Simulation summary

r2SCAN+rVV10 predicts that C14H18CuN4O14 [P-1, triclinic] has a n(C 2p) per atom summed over filled states of 2.6, a mean energy of the filled carbon 2p states measured from the valence band edge of -5.75 eV, a n(O 2p) per atom summed over filled states of 4.6 and a mean energy of the filled oxygen 2p states measured from the valence band edge of -4.28 eV.